Calculated properties

| Compound | Symmetry | Case | Theory | Volume [Å³/atom] |
|---|---|---|---|---|
| ordered Sn0.25Ge0.625Si0.125 | Pm, no. 6 | +4.5% uniaxial strain along [100] | PBE+D3(BJ) | 26 |